Formula, Space group, Case, Functional, Remark, Result, expt.
ordered SnS0.75SeTe0.25, "P3m1, trigonal", "As substituting for S (site 2 of 3), 16.7% As doping", r2SCAN+rVV10, -, N(E) within ~0.4 eV of EF 0.214 states/eV per atom, -
C15 HfZn2, Fd-3m, "Cu substituting for Zn, 25% Cu", DFT-LDA, -, N(E) within ~0.4 eV of EF 0.993 states/eV per atom, -
S2SbSe2Ta, "P-6m2, hexagonal", -, DFT-LDA, -, N(E) within ~0.4 eV of EF 0.560 states/eV per atom, -
yttrium monochloride (YCl), -, "S substituting for Cl in a sheet, 25% S doping", r²SCAN, -, N(E) within ~0.4 eV of EF 0.788 states/eV per atom, -
Al2As2GaIn3Sb4, "C2, monoclinic", -, DFT-LDA, -, N(E) within ~0.4 eV of EF 0.392 states/eV per atom, -
ordered Hf0.5Zr0.5N, "P-6m2, hexagonal", "Sc substituting for Zr, 1-in-9 replacement", r²SCAN, -, N(E) within ~0.4 eV of EF 0.239 states/eV per atom, -
silver (Ag), "Fm-3m, cubic", -, GGA-PBE, -, N(E) within ~0.4 eV of EF 0.290 states/eV per atom; direction-averaged ωp 8.981 eV; mean ρ0 × λ over crystal directions 8.677 10⁻¹⁶ Ω m², "plasma energy = 9.1 eV (Drude, interband term separate)"
CGe3Si4, "Cm, monoclinic", "neutral Cu at an interstitial site, simulation box of 32 atoms", r²SCAN, doubtful, N(E) within ~0.4 eV of EF 0.114 states/eV per atom, -
cubic Laves phase Al2Sc, -, -, GGA-PBE, -, N(E) within ~0.4 eV of EF 0.540 states/eV per atom, -
KNaP2Pb, "P-4m2, tetragonal", -, GGA-PBE, -, N(E) within ~0.4 eV of EF 0.429 states/eV per atom, -
Al, Fm-3m, "neutral O interstitial, 27-atom cell", GGA-PBEsol, -, N(E) within ~0.4 eV of EF 0.378 states/eV per atom, -
In4NSb3, "P-4m2, tetragonal", -, revPBE, -, N(E) within ~0.4 eV of EF 0.220 states/eV per atom, -